Calculated properties

Sc on Ge (111); r²SCAN with HSE06 band edges; electron injection barrier 0.319 eV; hole injection barrier 0.334 eV